Calculated properties

According to PBE+D3(BJ), Au2ZnSiO4 (P-3m1) has a unit-cell edge length a of 2.822 Å and a unit-cell parameter c of 14.56 Å. At the PBE level, the (100) surface of Pb3Cd2Te5 (C2/m) (19.2 Å film) shows a calculated band gap of 0.4 eV. At the r2SCAN level, a neutral P vacancy in B2NP (R3m) (52-atom cell) (remark: doubtful) shows a M_tot per cell of 0.999 μ_B and a largest single-site spin moment (m_max) of 0.396 μ_B. According to PBE, the (110) surface of BTaO4 (I41/amd) (13.2 Å film) has a CBM depth below vacuum of 4.6 eV. At the optB88-vdW level, a (001) film of CoRu (thickness ≈ 12 Å) shows a density of electronic states g(E) within roughly 0.2 eV on either side of the Fermi level of 1.486 states/eV per atom, a spin polarisation of the electronic states near the Fermi level of -1.80 % and a largest single-site spin moment (m_max) of 1.190 μ_B. According to PBEsol, epsilon-tantalum nitride (P-62m) has a formation energy from the elements of -1.4 eV/atom. In experiments on TaN (hexagonal), the formation enthalpy is -251 kJ/mol (298 K). At the LDA level, V substituting for Cr in Cr3Si (Pm-3n) (1 in 24) shows a density of electronic states g(E) within roughly 0.4 eV on either side of the Fermi level of 0.660 states/eV per atom. At the PBE level, a (010)-oriented surface of monoclinic hafnium oxide (P21/c) (7.7 Å slab) (remark: doubtful: it includes the strain energy of another functional's geometry) shows a surface energy γ of 2.5 J/m².